DFT results

crystal  symmetry  system  measured  theory  remark  workfunction [eV]
TiAuCu2  P4/mmm  (110) surface, 6.7 Å film  -  DFT-PBEsol  -  4.5
FeB  -  thin (001)-oriented layer, ca. 7 Å thick, outermost boron exchanged for gallium  -  PW91  -  4.3
NiPtGeSi  Pmn2$_{1}$  (100) facet, 5.3 Å thick film  -  DFT-PBEsol  -  4.7
Mo2NiB2  Immm  (010) surface, 9.0 Å film  -  DFT-PBEsol  -  5.1
CrB-type NbB  -  (001) facet, 9.5 Å thick film  NbB (Cmcm): work function = 3.61 eV (298 K)  DFT (r2SCAN)  -  3.4
PdPtSi$_{2}$  Pmn2$_{1}$  (100) facet, 5.3 Å thick film  -  AM05  -  4.7
Al$_{3}$Rh  Pm$\bar{3}$m  (111) facet, 4.4 Å thick film  -  WC  -  4.7
CaMnBi2  P4/nmm  (100) surface, 9.1 Å film  -  DFT-PBE  not the ground state  3.6
NiPtSi$_{2}$  Pmn2$_{1}$  (100) facet, 7.0 Å thick film  -  DFT-PBEsol  -  4.9
B20 FeSi  -  (001) facet, 20.0 Å thick film  -  r2SCAN+rVV10  doubtful  4.7
LiMoC2  R-3m  (11-20) surface, 9.2 Å film  -  DFT-PBEsol  -  4.6
CdNiPt$_{2}$  C2/m  (010) facet, 5.5 Å thick film  -  DFT (r2SCAN)  -  4.7
AuCoSi$_{2}$  Pmn2$_{1}$  (100) facet, 7.0 Å thick film  -  DFT-PBE  -  4.8
Mo$_{2}$W$_{3}$  C2/m  (110) facet, 12.6 Å thick film  -  PBE+rVV10L  -  4.4
Mo$_{2}$As$_{2}$O  R$\bar{3}$m  (0001) facet, 18.9 Å thick film  -  DFT (r2SCAN)  -  4.8
CoTiZrSi$_{2}$  I$\bar{4}$m2  (100) facet, 3.8 Å thick film  -  DFT (r2SCAN)  -  3.7
Hg$_{2}$Na  P6/mmm  (10$\bar{1}$0) facet, 13.4 Å thick film  -  DFT-PBE  -  3.8
Sn$_{8}$CdAu  C222  (010) facet, 17.7 Å thick film  -  DFT (LDA)  -  4.2
ZrHfN$_{2}$  C2/m  (010) facet, 6.5 Å thick film  -  DFT-PBE  -  3.3
NiAuLi$_{2}$O$_{4}$  I$\bar{4}$m2  (100) facet, 4.3 Å thick film  -  PW91  -  5.3
PdFe  R$\bar{3}$m  (10$\bar{1}$0) facet, 6.3 Å thick film  -  DFT-PBE  -  4.7
Ir  -  thin (111)-oriented layer, ca. 11 Å thick, outermost iridium exchanged for palladium  -  vdW-DF  -  5.1
TaN  P$\bar{6}$2m  (10$\bar{1}$0) facet, 11.9 Å thick film  TaN (phase not stated): work function = 4.3 eV (film, approximate, gate metal)  r2SCAN+SOC  -  4.5
corundum-type Ti$_{2}$O$_{3}$  R$\bar{3}$c  (0001) facet, 9.3 Å thick film  Ti2O3 (R-3c): work function = 3.9 eV (single crystal, (10-12) face, UHV cleaved)  DFT-PBE  -  3.2